DFT results

crystal; symmetry; system; theory; decrease in cell volume on removing the least strongly bound Li atom [Å^3]; net magnetic moment of the cell with one Li atom removed relative to the pristine cell [μ_B]
orthorhombic Cs2Li3GaO4; Ibam; element: Li; r2SCAN; 3.3; 1